Calculated properties

When RbK2I3 [Immm] is calculated with revM11, the computed widest DOS gap near the Fermi level E$_{F}$ is 8.900 eV and the computed ε(lowest unoccupied) − ε(highest occupied) is 8.900 eV.